According to r2SCAN, Y2Zn3Al (space group Imm2, orthorhombic) has an interband ε2 (0.5 eV) of 82, an interband ε2 (0.75 eV) of 37, an interband ε2 (1 eV) of 27, an interband ε2 (1.25 eV) of 17, an interband ε2 (1.5 eV) of 12 and an interband ε2 (2 eV) of 7.3.